First-principles data

Task: estimate the r²SCAN with HSE06 band edges result for an interstitial H atom (H_i) in Cu3VTe3S in R3m.
Answer: zero-phonon line energy E_ZPL for capture of a hole by the defect with charge -1 0.62 eV, structural relaxation energy after a defect of charge -1 captures a hole 0.23 eV, average phonon energy ⟨ħω⟩ for hole trapping at a defect of charge -1 88 meV, classical nonradiative hole-trapping barrier (defect charge -1 before capture) 0.17 eV, luminescence peak if a centre of charge -1 captures a hole radiatively 0.40 eV and free-to-bound emission linewidth at 300 K (hole capture in charge state -1) 0.34 eV

Q: What does r²SCAN with HSE06 band edges give for the O vacancy (VO) in orthorhombic-I HfO2 in Pbca (8c lattice site at (0.0, 0.02, 0.74) in reduced coordinates) (remark: further charges may be stable)?
A: The zero-phonon line energy E_ZPL for capture of a hole by the defect with charge +1 is 3.77 eV, the structural relaxation energy after a defect of charge +1 captures a hole is 1.30 eV, the average phonon energy ⟨ħω⟩ for hole trapping at a defect of charge +1 is 49 meV, the lower bound on the Huang–Rhys factor S for hole capture in charge state +1 is 26.8, the classical nonradiative hole-trapping barrier (defect charge +1 before capture) is 1.17 eV and the luminescence peak if a centre of charge +1 captures a hole radiatively is 2.47 eV.